According to LAK ΔSCF on r2SCAN geometries, a Ga atom (neighbours O at 1.92, 1.93, 2.01 and 2.09 Å; H at 1.55 Å; nearest metal Ga at 2.87 Å; 1.55 Å from the defect) at interstitial H (charge -1; as H on metal; nearest metals Ga at 1.6 Å, Ga at 2.3 Å, Ga at 2.6 Å, Ga at 3.0 Å and Ga at 3.2 Å) in amorphous gallium zinc oxide with an atomic Ga:Zn ratio of 5:1 (remark: not checked against measurements; a learned potential made the glass; usually not the lowest form at this charge; without the cell's charged background, about 0.2 eV higher per unit of positive charge) has a ΔE_B(Ga 2p) with respect to the pristine-film Ga average of -0.45 eV.
At the HSE06 ΔSCF level, a Ga atom (bonded to 3 N at 1.88 Å and 1 H at 1.93 Å; bonded to the added H; 1.7 Å into the GaN from the interface at the Ga face (0001) of GaN) at interstitial H (charge +1; 0.2 Å into the Al0.25Ga0.75N from the interface at the Ga face (0001) of GaN) in a stack of epitaxial Al0.25Ga0.75N constrained to the in-plane lattice of its GaN(0001) substrate (remark: atoms' shifts narrowly missed their lab check; one small model of the interface; the alloy is an ordered stand-in) shows a Ga 2p XPS chemical shift relative to the average binding energy inside defect-free GaN of 1.20 eV.
At the LAK ΔSCF on r2SCAN geometries level, the nearest metal to an H on metal at an O vacancy holding two H (charge 0) in amorphous indium gallium oxide with an atomic In:Ga ratio of 1:2 (remark: not checked against measurements; a learned potential made the glass; some sites include a lasting rearrangement of the glass) shows an avg. ΔBE(Ga 2p) (15 Ga sites, vs. mean Ga BE of the defect-free film) of -0.21 eV, a ΔE_B(Ga 2p) relative to the Ga average in the defect-free film (minimum of 15 Ga sites) of -0.74 eV, a XPS binding-energy shift of Ga 2p from the gallium average in the defect-free film (highest value among 15 sites where the probed atom is Ga) of 0.06 eV, a 1-standard-deviation spread of the Ga 2p XPS chemical shift over the 15 sites at which that atom is gallium of 0.21 eV, an average Ga 2p BE shift for the 6 sites with 3 O and 1 H nearest neighbors (vs. the Ga mean in the defect-free film) of -0.16 eV and an average Ga 2p BE shift for the 9 sites with 4 O and 1 H nearest neighbors (vs. the Ga mean in the defect-free film) of -0.25 eV.
According to r2SCAN ΔSCF, a Ga atom (with a share of the trapped electrons; neighbours O at 1.85, 1.85 and 1.94 Å; nearest metal In at 2.70 Å; 1.68 Å from the defect) at an O vacancy with one H 2.5 Å away (charge -1; as H on metal; the missing O was bonded to 2 In, 1 Ga and 1 Zn; the metals nearest to the vacant site are In at 1.6 Å, Ga at 1.7 Å, Zn at 2.3 Å, In at 2.6 Å and In at 3.5 Å) in amorphous In-Ga-Zn-O (In:Ga:Zn = 2:3:1) (remark: not checked against measurements; a learned potential made the glass; metals trap two of the electrons, and in HSE06 such forms are almost never as stable as charge +1; without the cell's charged background, about 0.2 eV higher per unit of positive charge) has a ΔE_B(Ga 2p) with respect to the pristine-film Ga average of -0.84 eV.
At the PBEsol ΔSCF on r2SCAN geometries level, a complex of a Li-on-Al substitution and a Ga-on-Al substitution in wurtzite aluminium nitride (charge -2, atom: Ga with 4 N at 1.88 to 1.98 Å, part of the defect) (remark: such values missed their lab check, which had only other elements) shows a Ga 2p binding energy minus that of gallium substituting for aluminum in charge state 0 of -1.13 eV.
According to LAK ΔSCF on r2SCAN geometries, a Ga atom (with a share of the trapped electrons; neighbours O at 1.85, 1.86 and 1.93 Å; nearest metal Ga at 2.37 Å; 2.02 Å from the defect) at an O vacancy (charge 0; the missing O was bonded to 2 Ga and 1 Zn; nearest metals Ga at 1.0 Å, Ga at 2.0 Å, Zn at 2.4 Å, Zn at 3.1 Å and Zn at 3.6 Å) in amorphous In-Ga-Zn-O (In:Ga:Zn = 1:3:6) (remark: not checked against measurements; a learned potential made the glass) has a ΔE_B(Ga 2p) with respect to the pristine-film Ga average of -0.60 eV.
According to HSE06 ΔSCF on r2SCAN geometries, a Ga atom (neighbours O at 1.83, 1.86 and 1.90 Å; H at 1.58 Å; nearest metal Ga at 3.10 Å; 1.58 Å from the defect) at an O vacancy holding two H (charge +2; as one H on metal and a hydroxyl; the missing O was bonded to 2 Ga and 2 Zn; nearest metals Ga at 1.7 Å, Ga at 2.3 Å, Zn at 2.4 Å, Zn at 2.5 Å and Ga at 3.5 Å) in amorphous gallium zinc oxide with an atomic Ga:Zn ratio of 2:1 (remark: not checked against measurements; a learned potential made the glass; without the cell's charged background, about 0.2 eV higher per unit of positive charge) has a ΔE_B(Ga 2p) with respect to the pristine-film Ga average of 0.18 eV.
At the HSE06 ΔSCF on r2SCAN geometries level, a metal with a share of the trapped electrons at interstitial H (charge -1; with two electrons trapped on metals) in amorphous In-Ga-Zn-O (In:Ga:Zn = 1:1:4) (remark: not checked against measurements; a learned potential made the glass; without the cell's charged background, about 0.2 eV higher per unit of positive charge; most sites may ionize in a larger cell; some sites aren't minima in HSE06; some sites include a lasting rearrangement of the glass; most sites are probably less stable than at charge +1) shows an avg. ΔBE(Ga 2p) (5 Ga sites, vs. mean Ga BE of the defect-free film) of -0.68 eV, a ΔE_B(Ga 2p) relative to the Ga average in the defect-free film (minimum of 5 Ga sites) of -1.37 eV and a XPS binding-energy shift of Ga 2p from the gallium average in the defect-free film (highest value among 5 sites where the probed atom is Ga) of 0.02 eV.
At the r2SCAN ΔSCF level, a Ga atom (neighbours O at 1.82, 1.87 and 1.92 Å; H at 1.54 Å; nearest metal Zn at 2.96 Å; 1.54 Å from the defect) at an O vacancy holding one H (charge -1; as H on metal; the missing O was bonded to 2 Ga and 1 Zn; nearest metals Zn at 1.7 Å, Ga at 1.7 Å, Ga at 2.1 Å, Zn at 3.4 Å and Ga at 3.5 Å) in amorphous gallium zinc oxide with an atomic Ga:Zn ratio of 1:1 (remark: not checked against measurements; a learned potential made the glass; metals trap two of the electrons; without the cell's charged background, about 0.2 eV higher per unit of positive charge) shows a ΔE_B(Ga 2p) with respect to the pristine-film Ga average of -0.39 eV.
At the PBEsol ΔSCF on HSE06 geometries level, a Ga atom (bonded to 1 O at 1.81 Å and 3 N at 1.85 to 2.00 Å; 1.8 Å from the defect's centre; 0.8 Å into the GaN from the interface) at an N dangling bond (backed by three Ga) (charge -1; 0.8 Å into the GaN from the interface) in a stack of SiO2-covered GaN(1-100) (remark: atoms' shifts narrowly missed their lab check; one small model of the interface) shows a Ga 2p XPS chemical shift relative to the average binding energy inside defect-free GaN of -1.00 eV, a ΔE_init(Ga 2p) relative to the mean binding energy inside defect-free GaN of -1.31 eV and a final-state shift ΔE_fin(Ga 2p) relative to the defect-free GaN interior mean of 0.31 eV.
According to HSE06 ΔSCF, a Ga atom (bonded to 3 N at 1.86 to 1.87 Å; 3.2 Å from the defect's centre; 1.4 Å into the GaN from the interface at the Ga face (0001) of GaN) at an O vacancy with added 2 H (charge +4; 1.7 Å into the amorphous Al2O3 from the interface at the Ga face (0001) of GaN) in a stack of Al2O3-covered GaN(0001) (remark: atoms' shifts narrowly missed their lab check; one small model of the interface; the glass has partly ordered; includes a wider rearrangement of the stack; the passivant doesn't stay bonded at the defect) has a Ga 2p core-level shift relative to the same atom in the defect-free structure of 2.05 eV.
According to HSE06 ΔSCF on r2SCAN geometries, a Ga atom (with a share of the trapped electrons; neighbours O at 1.84, 1.91 and 2.11 Å; nearest metal Zn at 2.46 Å; 1.49 Å from the defect) at an O vacancy with one H 2.2 Å away (charge -1; as H on metal; the missing O was bonded to 1 In, 1 Ga and 2 Zn; the metals nearest to the vacant site are Zn at 1.4 Å, Ga at 1.5 Å, Zn at 2.0 Å, In at 2.4 Å and Zn at 3.4 Å) in amorphous In-Ga-Zn-O (In:Ga:Zn = 4:2:3) (remark: not checked against measurements; a learned potential made the glass; it may ionize in a larger cell; metals trap two of the electrons, and in HSE06 such forms are almost never as stable as charge +1; without the cell's charged background, about 0.2 eV higher per unit of positive charge) has a ΔE_B(Ga 2p) with respect to the pristine-film Ga average of -0.64 eV.
At the HSE06 ΔSCF on r2SCAN geometries level, a Ga atom (neighbours O at 1.84, 1.88, 1.96, 1.96 and 2.02 Å; nearest metal Ga at 2.97 Å; 2.41 Å from the defect) at interstitial H (charge +1; as a hydroxyl; nearest metals Ga at 2.4 Å, Ga at 2.4 Å, Ga at 2.5 Å, Ga at 2.5 Å and Ga at 2.6 Å) in amorphous Ga2O3 (remark: not checked against measurements; a learned potential made the glass; without the cell's charged background, about 0.2 eV higher per unit of positive charge) shows a ΔE_B(Ga 2p) with respect to the pristine-film Ga average of 0.03 eV.
According to LAK ΔSCF on r2SCAN geometries, a metal with a share of the trapped electrons at an O vacancy holding one H (charge -1; with two electrons trapped on metals) in amorphous indium gallium oxide with an atomic In:Ga ratio of 3:1 (remark: not checked against measurements; a learned potential made the glass; without the cell's charged background, about 0.2 eV higher per unit of positive charge; most sites may ionize in a larger cell; some sites aren't minima in HSE06; some sites include a lasting rearrangement of the glass; most sites are probably less stable than at charge +1) has an avg. ΔBE(Ga 2p) (8 Ga sites, vs. mean Ga BE of the defect-free film) of -0.51 eV, a ΔE_B(Ga 2p) relative to the Ga average in the defect-free film (minimum of 8 Ga sites) of -0.87 eV, a XPS binding-energy shift of Ga 2p from the gallium average in the defect-free film (highest value among 8 sites where the probed atom is Ga) of -0.10 eV, an avg. ΔBE(In 3d) (25 In sites, vs. mean In BE of the defect-free film) of -0.47 eV, a ΔE_B(In 3d) relative to the In average in the defect-free film (minimum of 25 In sites) of -0.84 eV and a XPS binding-energy shift of In 3d from the indium average in the defect-free film (highest value among 25 sites where the probed atom is In) of 0.23 eV.
According to r2SCAN ΔSCF, a Ga atom (neighbours O at 1.90, 1.92, 2.06 and 2.12 Å; H at 1.60 Å; nearest metal Zn at 2.86 Å; 1.6 Å from the defect) at interstitial H (charge -1; as H on metal; nearest metals Ga at 1.6 Å, In at 2.1 Å, Zn at 2.9 Å, Zn at 3.4 Å and Zn at 3.4 Å) in amorphous In-Ga-Zn-O (In:Ga:Zn = 1:2:1) (remark: not checked against measurements; a learned potential made the glass; usually not the lowest form at this charge; includes a lasting rearrangement of the glass; without the cell's charged background, about 0.2 eV higher per unit of positive charge) has a ΔE_B(Ga 2p) with respect to the pristine-film Ga average of 0.08 eV.
According to HSE06 ΔSCF on r2SCAN geometries, a Ga atom (neighbours O at 1.82, 1.84, 1.89 and 1.91 Å; nearest metal Ga at 2.95 Å) in amorphous indium gallium oxide with an atomic In:Ga ratio of 1:5 (sample 5, generated by quenching, no defect introduced) (remark: not checked against measurements; a learned potential made the glass) has a ΔE_B(Ga 2p) with respect to the pristine-film Ga average of 0.08 eV.
According to LAK ΔSCF on r2SCAN geometries, a metal with a share of the trapped electrons at an O vacancy (charge 0) in amorphous In-Ga-Zn-O (In:Ga:Zn = 1:1:2) (remark: not checked against measurements; a learned potential made the glass; some sites include a lasting rearrangement of the glass) has an avg. ΔBE(Ga 2p) (22 Ga sites, vs. mean Ga BE of the defect-free film) of -0.36 eV, a ΔE_B(Ga 2p) relative to the Ga average in the defect-free film (minimum of 22 Ga sites) of -0.80 eV, a XPS binding-energy shift of Ga 2p from the gallium average in the defect-free film (highest value among 22 sites where the probed atom is Ga) of 0.12 eV and a 1-standard-deviation spread of the Ga 2p XPS chemical shift over the 22 sites at which that atom is gallium of 0.25 eV.
At the r2SCAN ΔSCF level, a Ga atom (with a share of the trapped electrons; neighbours O at 1.86, 1.88 and 2.00 Å; nearest metal Zn at 2.44 Å; 4.07 Å from the defect) at interstitial H (charge -1; as a hydroxyl; nearest metals Zn at 2.4 Å, In at 2.7 Å, In at 3.1 Å, Ga at 3.1 Å and Ga at 3.2 Å) in amorphous In-Ga-Zn-O (In:Ga:Zn = 4:1:1) (remark: not checked against measurements; a learned potential made the glass; it may ionize in a larger cell; metals trap two of the electrons, and in HSE06 such forms are almost never as stable as charge +1; includes a lasting rearrangement of the glass; without the cell's charged background, about 0.2 eV higher per unit of positive charge) shows a ΔE_B(Ga 2p) with respect to the pristine-film Ga average of -0.85 eV.
At the HSE06 ΔSCF on r2SCAN geometries level, Pt on Ga's site in CuAu-I ordered InGaAs2 in P-4m2 (In and Ga in alternate (001) planes (the real alloy is mostly random), charge -1, atom: Ga with 4 As at 2.43 to 2.49 Å, 4.3 Å from the defect) (remark: such values missed their lab check, which had only other elements; one k-point can split like atoms by about 0.3 eV) shows a Ga 2p core-level shift (CLS) referenced to the ideal bulk crystal of -0.41 eV.
According to HSE06 ΔSCF on r2SCAN geometries, a Ga atom (neighbours O at 1.89, 1.91, 1.99 and 2.06 Å; H at 1.58 Å; nearest metal In at 2.99 Å; 1.58 Å from the defect) at an O vacancy holding one H (charge -1; as H on metal; the missing O was bonded to 2 Ga; nearest metals Ga at 1.9 Å, Ga at 2.3 Å, Zn at 2.6 Å, Ga at 2.9 Å and Zn at 3.0 Å) in amorphous In-Ga-Zn-O (In:Ga:Zn = 1:4:1) (remark: not checked against measurements; a learned potential made the glass; metals trap two of the electrons, and in HSE06 such forms are almost never as stable as charge +1; without the cell's charged background, about 0.2 eV higher per unit of positive charge) has a ΔE_B(Ga 2p) with respect to the pristine-film Ga average of -0.18 eV.